Calculated properties

Q: What does rev-vdW-DF2//r²SCAN+rVV10 give for the etch step (*Si)2(*SiH)Si(OH) + HF(g) → (*Si)2SiF(OH) + *SiH2 (HF breaking the Si-Si dimer bond) on Si(100)-(2×1), with one H on each dimer atom (1.18 nm² cell) (remark: not checked against measurements)?
A: The initial-state adsorption energy E_ads (negative values indicate binding) is -0.50 eV and the reaction energy from the separated reactants to the product is -1.43 eV.

Task: estimate the rev-vdW-DF2//r²SCAN+rVV10 result for the reaction O-H* + SiMe2(NMe2)2 → O-SiMe(NMe2)2* + CH4 (first ligand exchange) on α-cristobalite SiO2(101) with 4.9 single silanols per nm² (1.63 nm² cell) (remark: not checked against measurements).
Answer: binding energy before reaction (negative if bound) -0.91 eV, energy of the separated products relative to the separated reactants -1.80 eV, E(separated products, best site found) − E(separated reactants) -1.98 eV, ΔE_rxn from the separated reactants to the adsorbed products, prior to desorption -1.95 eV and energy required to desorb the gaseous product 0.15 eV